Crystal & Symmetry & Method & Lowest optical phonon at the zone centre (negative if imaginary) [cm⁻¹] \\
\hline
Zr₃CN & #148 & PET-OMat-S (machine-learned potential) & 146.4 \\
GaAlNP & #156 & PET-MAD-S 1.6 (machine-learned potential) & 80.42 \\
CsKMnH₆ & #216 & MACE-MPA-0 (machine-learned potential) & -168.4 \\
Y₂ScAlO₆ & #187 & MACE-MPA-0 (machine-learned potential) & 100.4 \\
In₄GaSb₅ & #44 & GGA-PBEsol & 35.41 \\
Fe₂CoPd & #123 & PET-OMat-S (machine-learned potential) & 111.1 \\
IrNiSi₂ & #31 & MACE-MPA-0 (machine-learned potential) & 90.11 \\
RuNiSi₂ & #4 & MACE-MPA-0 (machine-learned potential) & 105.6 \\